DFT results

According to PET-OMAD-S (machine-learned potential), Ba2AlGaSn2H2 [P3m1] (uniaxial strain ∥ [0001]: +1.5%) has a mean atomic volume of 23.5 Å³ per atom. According to r2SCAN, Ir7Ag [Fm-3m] has a mean atomic volume of 14.5 Å³ per atom. According to r²SCAN+rVV10, LiRhSe2 [P-3m1] (at 4 GPa) has a mean atomic volume of 16.8 Å³ per atom. According to LAK, B1 cadmium telluride (under biaxial strain of -0.75% in the (111) plane) has a calculated Eg of 0.00 eV. In the lab, unstrained CdTe (phase not stated) shows a band gap of 1.5 eV (rounded value). At the PBEsol+DMFT level, CuAsSe4 [I41md] shows a calculated Eg of 0.00 eV. According to GW (G0W0 from PBEsol), InGaTeS [Pm] (Pm configuration, 0% heteroatomic pairs) has a calculated Eg of 0.89 eV. At the GFN1-xTB (tight binding) level, Ga2Al2NP3 [Cm] shows a Hill shear modulus of 38.68 GPa, a Hill-averaged Young's modulus of 98.36 GPa, a Poisson's ratio (Hill) of 0.272, an empirically predicted hardness HV of 5.840 GPa, a longitudinal acoustic velocity (polycrystalline average) of 6.202 km/s and an aggregate shear-wave velocity VS of 3.473 km/s. According to r2SCAN, NiAgCuAl [Pmmm] (under biaxial strain of +2% in the (001) plane) has an electronic density of states near the Fermi level (within about 0.2 eV) of 0.411 states/eV per atom, a Fermi velocity averaged over the Fermi surface of 6.125 10⁵ m/s and a mean in-plane stress σ∥ (positive = tensile) of 3.746 GPa. According to HSE06+BSE, C3H5N9 [P-1] (at 4.5 GPa) has a binding energy of the first direct exciton of 0.822 eV and a refractive index at λ = 589 nm from the Bethe–Salpeter equation of 1.898. According to SevenNet-0 (machine-learned potential), Ni3AgCuGa3 [Pmm2] has a mean atomic volume of 13.3 Å³ per atom. According to r2SCAN, Mo2S3 (molybdenum sesquisulfide) [P21/m] (uniaxial strain ∥ [010]: +1%) has a maximum first-shell bond length around sulfur of 2.690 Å. According to r2SCAN, YFe2C2 [I4/mmm] (remark: without LO-TO splitting) has a highest optical phonon frequency at Γ of 585 cm^-1. According to PBEsol, Co3P4 [Immm] has an electronic density of states near the Fermi level (within about 0.2 eV) of 0.688 states/eV per atom. According to PET-OMat-S (machine-learned potential), HfCuPb [P63/mmc] has a minimum optical phonon frequency ω_min at the Γ point (imaginary modes negative) of -74.58 cm^-1. According to GW (G0W0 from r²SCAN), Cd5Mg3S7Te [Cm] has a calculated Eg of 2.73 eV. According to r2SCAN, Rb2K2HgP2 [R-3m] (remark: without LO-TO splitting) has a highest optical phonon frequency at Γ of 327 cm^-1. According to PBEsol, Ta3Zn [Pm-3n] (at the lattice parameters of Ta3Au) has a B0 of 165 GPa. At the r2SCAN level, Hg3GeS2Se2 [Cmmm] shows a D_calc of 8.480 g/cm³, an average nearest-neighbor distance of 2.730 Å, a cell length a of 7.862 Å, a unit cell dimension b of 11.39 Å, a c of 3.921 Å and an average distance from the Hg site to its 6 nearest neighbors of 2.835 Å. According to PBEsol, CsGeBiI6 [P-31c] has a CBM effective mass of 0.53 m0. According to PBEsol, TiV2TaSi4 [Pmm2] (remark: doubtful) has an electronic density of states near the Fermi level (within about 0.2 eV) of 0.595 states/eV per atom. According to rev-vdW-DF2, IrSF [P3m1] has a CBM effective mass of 1.20 m0. At the PBEsol level, anti-K2NiF4-type Ca4Bi2O (+1.2% shear, axes [001] and [100]) shows a directionally averaged hole effective mass (harmonic mean) of 0.179 m0, a strain energy of 0.281 meV/atom and a shearing stress of 0.291 GPa. According to HSE06+BSE, KNaBeGeCl6 [R3] (+2% biaxial strain in the (0001) plane) has a binding energy of the first direct exciton of 1.745 eV, a lowest bright exciton energy of 3.588 eV and a refractive index at λ = 589 nm from the Bethe–Salpeter equation of 1.822. At the PBEsol level, Ca2MoO5 [C2] (under biaxial strain of -2.25% in the (001) plane) shows a strain energy of 6.330 meV/atom and a mean in-plane stress σ∥ (positive = tensile) of -2.774 GPa.